According to SOGGA, In5Y4Ba (101) (P4/mmm) (11.1 Å film) (remark: doubtful: it includes the strain energy of another functional's geometry) has a surface energy of 1.2 J/m2. At the r2SCAN+D3(BJ)-ATM level, the V_O^0 defect (next to 1 W) in WSc2Ba3O9 (P-3m1) (30-atom cell) shows a net spin moment of the cell of 0.000 μB and a largest spin moment on one atom of 0.225 μB. According to DFT-HSE06, CoHfSi3 (100) (Cmmm) (3.8 Å film) has a calculated band gap of 0.0 eV. According to DFT-r2SCAN, PbSn3La4O4 (I4mm) has a volume of 24 Å³/atom. At the DFT-r2SCAN level, Al8Au (110) (I4/mmm) (12.0 Å film) (remark: doubtful: it includes the strain energy of another functional's geometry) shows a surface energy of 1.1 J/m2. According to DFT-HSE06, a neutral N vacancy in LaNi2GeN (C2/c) (30-atom cell) has a density of states within about 0.4 eV of the Fermi level of 0.364 states/eV per atom. According to rVV10, AlCrSe3 (P2_1/m) has a net moment of 0.6 μB/atom. According to DFT-r2SCAN, the Sb_Pd defect in In7Pd3 (Im-3m) (1 in 12) (remark: doubtful) has a substitution energy of 2.6 eV. According to r2SCAN+SOC, Mo2W4Nb (100) (Fmm2) (7.9 Å film) has a work function of 4.1 eV. At the DFT-PBEsol level, the Si_Ni^0 defect in NiTaSi (Pnma) (24-atom cell) shows a density of states within about 0.4 eV of the Fermi level of 0.430 states/eV per atom. According to PBEsol+SOC, CoBa2N2 (001) (I4/mmm) (6.3 Å film) has a density of states within about 0.2 eV of the Fermi level of 0.461 states/eV per atom, a largest spin moment on one atom of 0.812 μB and a largest orbital moment on one atom, in size of 0.005 μB. According to optB88-vdW, the Ge_In defect (site 2 of 2) in In3AuPd12 (P4/mmm) (1 in 6) has a density of states within about 0.4 eV of the Fermi level of 0.798 states/eV per atom. At the OFR2 level, the La_Sc defect in RuScK2O6 (Fm-3m) (1 in 4) (remark: doubtful: it includes the strain energy of another functional's geometry) shows a substitution energy of 1.9 eV. According to DFT-r2SCAN, a neutral Mn-on-Y antisite in YMn2B2 (I4/mmm) (25-atom cell) has a mean outward shift of the defect site's first shell of neighbours of -0.005 Å and a largest shift of a host atom of 0.049 Å. According to DFT-HSE06, the Al_Zn defect (site 1 of 2) in Zn2Sr2As3 (C2/m) (1 in 12) has a substitution energy of 0.3 eV. At the vdW-DF2 level, Ti3Ta3GeSi2 (P-62m) shows an energy of formation of -0.3 eV/atom. At the optB86b-vdW level, L10 FeNi (110) (P4/mmm) (8.7 Å film) (remark: doubtful: it includes the strain energy of another functional's geometry) shows a surface energy of 2.8 J/m2. At the DFT (LDA) level, the (001) surface of Hf2Ir (I4/mmm) (5.2 Å film) shows a work function of 3.9 eV. According to DFT-r2SCAN, the V_Sc^0 defect (site 2 of 2) in scandium(III) sulfide (Sc2S3) (C2/c) (30-atom cell) (remark: doubtful: the moment doesn't fit the electron count, so bands are partly filled on this k-mesh) has a net spin moment of the cell of 2.713 μB and a largest spin moment on one atom of 0.431 μB. At the DFT-PBEsol level, the Ru_V defect in GaV2C MAX phase (1 in 16) shows a density of states within about 0.4 eV of the Fermi level of 0.581 states/eV per atom. At the r2SCAN+rVV10 level, the Ni_Pd defect in AlPdPt6 (P4/mmm) (1 in 4) shows a density of states within about 0.4 eV of the Fermi level of 0.949 states/eV per atom. According to DFT-r2SCAN, Nb substituting for Rh in L12 TaRh3 (Pm-3m) (1 in 24) has a lattice constant a of 3.879 Å, a mean distance from the doped site to its 12 nearest neighbours of 2.772 Å and a change in volume per atom of 1.152 %. According to HSE03, a (010)-oriented surface of europium(II) chloride (EuCl2) (Pnma) (4.4 Å film) has a net moment of 2.3 μB/atom. At the rev-vdW-DF2 level, SnPdZr (010) (Pnma) (4.5 Å film) (remark: doubtful: it includes the strain energy of another functional's geometry) shows a surface energy of 1.2 J/m2. According to DFT-r2SCAN, the Nb_Ti defect (site 2 of 2) in Al5MoTi2 (P4/mmm) (1 in 8) has a substitution energy of 0.3 eV. According to v2-sregTM, the (11-20) surface of In2Ga2BAs5 (R3m) (4.0 Å film) has an electron affinity of 3.7 eV. At the DFT-PBEsol level, V substituting for Zr (6-fold site) in ZrWC2 (P3) (1 in 9) shows a substitution energy of 0.6 eV. At the HSE03 level, Al2Ga3As5 (100) (I-4m2) (6.0 Å film) shows an ionization energy of 5.5 eV. According to N12, the P_Al^0 defect (site 2 of 3) in Al3In3PAs5 (R3) (24-atom cell, from the pure elements) (remark: doubtful: it includes the strain energy of another functional's geometry) has a defect formation energy of 2.3 eV. According to N12, AuScBaS3 (P2_1/m) has a mean electron mass of 0.61 m_e. According to DFT-HSE06, the (001) surface of TlI3 (Pnma) (9.6 Å film) has a calculated band gap of 2.7 eV. At the DFT-r2SCAN level, Al2In2PAsSb2 (Amm2) shows a hole mass (harmonic mean over directions) of 0.148 m_e, a shear modulus (Hill average) of 31.77 GPa, a Young's modulus (Hill average) of 80.82 GPa, an energy of mixing from Al4PAsSb2 and In4PAsSb2 in the Amm2 structure of 10.06 meV/atom, a Poisson's ratio (Hill average) of 0.272 and a Vickers hardness (empirical estimate) of 4.797 GPa.